Calculated properties

Task: estimate the HSE06 result for intermetallic Au3Mg (#139).
Answer: density of states within about 0.2 eV of the Fermi level 0.246 states/eV per atom, mean Fermi velocity 13.98 10⁵ m/s, shear modulus (Hill average) 31.63 GPa, Young's modulus (Hill average) 87.20 GPa, elastic constant C11 144.4 GPa and elastic constant C12 98.55 GPa

Q: What does r2SCAN give for molybdenum aluminum nitride (Mo2AlN) (#194) ((11-20) biaxial strain, ε = +2%)?
A: The density of states within about 0.2 eV of the Fermi level is 0.569 states/eV per atom, the energy relative to the unstrained cell is 10.46 meV/atom and the mean in-plane stress, positive in tension is 7.539 GPa.

Q: What does PBEsol give for intermetallic RuNiCu (#44) (P = 7.5 GPa)?
A: The density of states within about 0.2 eV of the Fermi level is 1.440 states/eV per atom and the mean Fermi velocity is 2.116 10⁵ m/s.

Task: estimate the r2SCAN result for Pd2LaSbAs (#129).
Answer: density of states within about 0.2 eV of the Fermi level 0.319 states/eV per atom

Q: What does LDA give for intermetallic Cd2PtSn (#36) (lattice fixed to that of Mg2PtSn)?
A: The density of states within about 0.2 eV of the Fermi level is 0.371 states/eV per atom.

Q: What does TM give for intermetallic V4W (#166) (P = 4.5 GPa)?
A: The density of states within about 0.2 eV of the Fermi level is 1.403 states/eV per atom.

Task: estimate the HSE06 result for Be2Ge (Fm-3m).
Answer: density of states within about 0.2 eV of the Fermi level 0.046 states/eV per atom

Q: What does r2SCAN give for β-MoB (Cmcm) (-0.8% uniaxial strain along [010]) (remark: doubtful: the k-mesh, or the interpolation on it, may be too coarse)?
A: The density of states within about 0.2 eV of the Fermi level is 0.421 states/eV per atom and the mean Fermi velocity is 5.998 10⁵ m/s.